Computed values

cuprous bromide, sheet by LDA (VWN) => calculated direct band gap 1.451 eV